DFT results

With r2SCAN+U+rVV10, we obtain for NiVBr6 [P-31m] a volume of 27.1 Å³ per atom.